lutetium niobate [P-4m2]; DFT (PBEsol); ΔEf: -3.0 eV per atom
GaAl2As3 [P3m1], +1.6% strain applied along the [1-100] axis; MS2; CBM effective mass: 0.10 mₑ
TaVO5 [Pm], at 10 GPa; r2SCAN meta-GGA; CBM effective mass: 1.36 mₑ
indium oxide [P3121]; GLLB-SC (remark: doubtful); hole effective mass (harmonic mean over directions): 2.264 mₑ